First-principles data

Compound & Symmetry & System & Functional & Remark & Result \\
\hline
C₄H₁₂FeN₁₀S₄ & P1̄, triclinic & 57Fe Mössbauer spectrum & r2SCAN+rVV10 & - & isomer shift against α-iron (Fe) 0.43 mm/s; quadrupole splitting (Fe) 0.92 mm/s; field gradient Vzz (Fe) 5.09 ×10²¹ V/m²; field gradient's asymmetry (Fe) 0.73 \\
YCuZnGe₂ & I4̄m2, tetragonal & - & r²SCAN & - & resistivity times mean free path along worst axis 19.3 ×10⁻¹⁶ Ω m² \\
InV₃O₈ & P1, triclinic & - & r2SCAN+U & - & electron mass (at 4° from the normal to the ab plane) 2.7 m_e; electron mass (at 8° from b) 8.2 m_e; electron mass (at 7° from the normal to the bc plane) 12 m_e \\
Cs₃DyF₆ & C2/m, monoclinic & - & HSE & 4f levels left out & calculated least direct gap 8.20 eV \\